First-principles data

Q: What does DFT (PBEsol) give for La3O6Y (P3m1)?
A: The theoretical maximum bandgap in the neighbourhood of the Fermi energy is 3.814 eV and the theoretical highest occupied to lowest unoccupied eigenvalue gap is 3.814 eV.

Q: What does DFT (PBEsol) give for Ge3N8Sn3 (C2)?
A: The V/N is 12.9 Å3/atom.